Compound & System & Theory & Remark & Result \\
\hline
amorphous In-Ga-O with In:Ga = 3:1 & In atom (bonded to 6 O at 2.09 to 2.48 Å), melt-quench model no. 4, without defects & r2SCAN meta-GGA & such values missed their lab check, which had only other elements; a learned potential made the glass; the sign means little, as η is near 1 & C_Q (e²qQ/h) of ¹¹⁵In 280 MHz; electric field gradient asymmetry parameter 0.98 \\
reduced-density amorphous InGaZnO4 (ρ = 5.53 g cm⁻³) & In atom (with a share of the trapped electrons; neighbours O at 2.16, 2.19 and 2.21 Å; nearest metal Zn at 2.99 Å; 2.16 Å from the defect) at an O vacancy holding one H (charge -1; as H on metal; the missing O was bonded to 1 In, 1 Ga and 2 Zn; nearest metals Ga at 1.9 Å, Zn at 2.0 Å, In at 2.2 Å, Zn at 2.7 Å and Ga at 3.5 Å) & HSE06 on r²SCAN geometries & such values missed their lab check, which had only other elements; a learned potential made the glass; it may ionize in a larger cell; metals trap two of the electrons, and in HSE06 such forms are almost never as stable as charge +1 & C_Q (e²qQ/h) of ¹¹⁵In -181 MHz; electric field gradient asymmetry parameter 0.72 \\
amorphous In-Ga-Zn oxide (In:Ga:Zn = 4:2:3) & In atom (bonded to 6 O; 3.85 Å from the defect) at an O vacancy (charge +2; the missing O was bonded to 3 In and 1 Ga; nearest metals In at 2.0 Å, In at 2.4 Å, In at 2.7 Å, Ga at 2.9 Å and In at 3.2 Å) & HSE06 on r²SCAN geometries & such values missed their lab check, which had only other elements; a learned potential made the glass & C_Q (e²qQ/h) of ¹¹⁵In -168 MHz \\
a-In–Ga–Zn–O with cation ratio In:Ga:Zn = 5:1:3 & In atom (bonded to 5 O at 2.13 to 2.19 Å), melt-quench model no. 1, without defects & HSE06 on r²SCAN geometries & such values missed their lab check, which had only other elements; a learned potential made the glass; the sign means little, as η is near 1 & C_Q (e²qQ/h) of ¹¹⁵In 165 MHz \\
amorphous In-Zn-O with In:Zn = 1:2 & In atom (bonded to 5 O; 3.22 Å from the defect) at an O vacancy holding two H (charge 0; as two H on metals; the missing O was bonded to 4 In; nearest metals In at 2.3 Å, In at 2.6 Å, In at 2.6 Å, In at 2.8 Å and Zn at 3.0 Å) & r2SCAN meta-GGA & such values missed their lab check, which had only other elements; a learned potential made the glass & C_Q (e²qQ/h) of ¹¹⁵In -284 MHz; electric field gradient asymmetry parameter 0.69 \\
a-In–Ga–Zn–O with cation ratio In:Ga:Zn = 2:1:1 & In atom (with a share of the trapped electrons; neighbours O at 2.12, 2.15, 2.18 and 2.29 Å; nearest metal Ga at 2.66 Å; 1.68 Å from the defect) at an O vacancy holding one H (charge -1; as H on metal; the missing O was bonded to 3 In and 1 Zn; nearest metals Ga at 1.6 Å, In at 1.7 Å, In at 2.4 Å, Zn at 3.0 Å and In at 3.6 Å) & HSE06 on r²SCAN geometries & such values missed their lab check, which had only other elements; a learned potential made the glass; metals trap two of the electrons, and in HSE06 such forms are almost never as stable as charge +1 & C_Q (e²qQ/h) of ¹¹⁵In -223 MHz; electric field gradient asymmetry parameter 0.52 \\
amorphous In-Zn-O with In:Zn = 5:1 & In atom (bonded to 5 O at 2.07 to 2.24 Å), melt-quench model no. 2, without defects & r²SCAN with semicore states & such values missed their lab check, which had only other elements; a learned potential made the glass & C_Q (e²qQ/h) of ¹¹⁵In 418 MHz \\
amorphous In-Zn-O with In:Zn = 2:1 & In atom (bonded to 4 O and 1 H; to 5 O without the defect; 2.14 Å from the defect) at an O vacancy holding two H (charge +2; as one H on metal and a hydroxyl; the missing O was bonded to 4 In; nearest metals In at 2.1 Å, In at 2.2 Å, In at 2.7 Å, In at 3.1 Å and In at 3.5 Å) & LAK on r²SCAN geometries & such values missed their lab check, which had only other elements; a learned potential made the glass & C_Q (e²qQ/h) of ¹¹⁵In -170 MHz \\
amorphous In-Ga-O with In:Ga = 1:5 & In atom (bonded to 6 O at 2.08 to 2.32 Å), melt-quench model no. 1, without defects & r²SCAN with semicore states & such values missed their lab check, which had only other elements; a learned potential made the glass & C_Q (e²qQ/h) of ¹¹⁵In 275 MHz \\
amorphous In-Zn-O with In:Zn = 1:1 & In atom (bonded to 5 O; 2.07 Å from the defect) at an O vacancy (charge +2; the missing O was bonded to 4 In; nearest metals In at 2.1 Å, In at 2.3 Å, In at 2.6 Å, In at 2.7 Å and Zn at 3.0 Å) & HSE06 on r²SCAN geometries & such values missed their lab check, which had only other elements; a learned potential made the glass; includes a lasting rearrangement of the glass & C_Q (e²qQ/h) of ¹¹⁵In -320 MHz \\
a-In–Ga–Zn–O with cation ratio In:Ga:Zn = 1:1:2 & In atom (bonded to 6 O; 3.62 Å from the defect) at interstitial H (charge -1; as H on metal; nearest metals In at 1.8 Å, In at 2.0 Å, In at 2.9 Å, Zn at 3.0 Å and Zn at 3.0 Å) & LAK on r²SCAN geometries & such values missed their lab check, which had only other elements; a learned potential made the glass; usually not the lowest form at this charge; includes a lasting rearrangement of the glass; the sign means little, as η is near 1 & C_Q (e²qQ/h) of ¹¹⁵In -365 MHz \\
amorphous In-Zn-O with In:Zn = 1:3 & In atom (bonded to 5 O and 1 H; to 6 O without the defect; 1.80 Å from the defect) at an O vacancy holding two H (charge 0; as two H on metals; the missing O was bonded to 3 In and 1 Zn; nearest metals In at 2.1 Å, Zn at 2.1 Å, In at 2.2 Å, In at 2.6 Å and Zn at 2.9 Å) & HSE06 on r²SCAN geometries & such values missed their lab check, which had only other elements; a learned potential made the glass & C_Q (e²qQ/h) of ¹¹⁵In -322 MHz \\
a-In–Ga–Zn–O with cation ratio In:Ga:Zn = 10:1:1 & In atom (bonded to 7 O; to 5 O without the defect; 3.96 Å from the defect) at an O vacancy holding two H (charge 0; as two H on metals; the missing O was bonded to 3 In and 1 Zn; nearest metals In at 2.1 Å, In at 2.2 Å, Zn at 2.3 Å, In at 3.1 Å and In at 3.2 Å) & HSE06 on r²SCAN geometries & such values missed their lab check, which had only other elements; a learned potential made the glass; the sign means little, as η is near 1 & C_Q (e²qQ/h) of ¹¹⁵In -187 MHz \\
amorphous In-Ga-Zn oxide (In:Ga:Zn = 1:2:1) & In atom (bonded to 5 O at 2.06 to 2.44 Å), defect-free, quenched sample 1 & r2SCAN meta-GGA & such values missed their lab check, which had only other elements; a learned potential made the glass & C_Q (e²qQ/h) of ¹¹⁵In -302 MHz; electric field gradient asymmetry parameter 0.25 \\
amorphous In-Ga-Zn oxide (In:Ga:Zn = 3:1:2) & In atom (bonded to 5 O and 1 H; to 6 O without the defect; 2.04 Å from the defect) at an O vacancy holding two H (charge +2; as one H on metal and a hydroxyl; the missing O was bonded to 2 In, 1 Ga and 1 Zn; nearest metals In at 2.0 Å, In at 2.2 Å, Ga at 2.2 Å, Zn at 2.9 Å and Ga at 3.4 Å) & r2SCAN meta-GGA & such values missed their lab check, which had only other elements; a learned potential made the glass; the sign means little, as η is near 1 & C_Q (e²qQ/h) of ¹¹⁵In 183 MHz; electric field gradient asymmetry parameter 0.96 \\
a-In–Ga–Zn–O with cation ratio In:Ga:Zn = 1:1:4 & In atom (bonded to 6 O; 3.82 Å from the defect) at an O vacancy holding one H (charge +1; as H on metal; the missing O was bonded to 1 In and 3 Zn; nearest metals Zn at 1.7 Å, Zn at 1.9 Å, In at 2.2 Å, Zn at 2.5 Å and Ga at 3.6 Å) & LAK on r²SCAN geometries & such values missed their lab check, which had only other elements; a learned potential made the glass & C_Q (e²qQ/h) of ¹¹⁵In 89 MHz \\
amorphous In-Ga-O with In:Ga = 1:1 & In atom (bonded to 5 O and 1 H; to 5 O without the defect; 1.85 Å from the defect) at an O vacancy holding one H (charge +1; as H on metal; the missing O was bonded to 2 In and 1 Ga; nearest metals In at 1.8 Å, In at 2.0 Å, Ga at 2.8 Å, In at 3.6 Å and Ga at 3.7 Å) & HSE06 on r²SCAN geometries & such values missed their lab check, which had only other elements; a learned potential made the glass; includes a lasting rearrangement of the glass & C_Q (e²qQ/h) of ¹¹⁵In -249 MHz \\
a-In–Ga–Zn–O with cation ratio In:Ga:Zn = 4:1:1 & In atom (bonded to 5 O; 2.60 Å from the defect) at interstitial H (charge +1; as a hydroxyl; nearest metals In at 2.6 Å, In at 2.6 Å, In at 2.7 Å, In at 3.2 Å and In at 3.5 Å) & r2SCAN meta-GGA & such values missed their lab check, which had only other elements; a learned potential made the glass; the structure isn't a minimum in HSE06 & C_Q (e²qQ/h) of ¹¹⁵In -252 MHz; electric field gradient asymmetry parameter 0.52 \\
amorphous In-Ga-Zn oxide (In:Ga:Zn = 2:2:1) & In atom (bonded to 5 O; 2.80 Å from the defect) at interstitial H (charge -1; as a hydroxyl; nearest metals Zn at 2.5 Å, In at 2.7 Å, In at 2.8 Å, Ga at 2.9 Å and Zn at 2.9 Å) & r2SCAN meta-GGA & such values missed their lab check, which had only other elements; a learned potential made the glass; it may ionize in a larger cell; metals trap two of the electrons, and in HSE06 such forms are almost never as stable as charge +1; includes a lasting rearrangement of the glass & C_Q (e²qQ/h) of ¹¹⁵In 198 MHz; electric field gradient asymmetry parameter 0.89 \\
amorphous In2O3 & In atom (bonded to 6 O; 3.40 Å from the defect) at interstitial H (charge -1; as a hydroxyl; nearest metals In at 2.2 Å, In at 2.4 Å, In at 2.5 Å, In at 3.0 Å and In at 3.4 Å) & LAK on r²SCAN geometries & such values missed their lab check, which had only other elements; a learned potential made the glass; it may ionize in a larger cell; metals trap two of the electrons, and in HSE06 such forms are almost never as stable as charge +1 & C_Q (e²qQ/h) of ¹¹⁵In -190 MHz \\